{"formula": "CdZnAs₄", "sg": "P4₁, tetragonal", "xc": "r2SCAN+rVV10", "formation energy [eV per atom]": -0.1}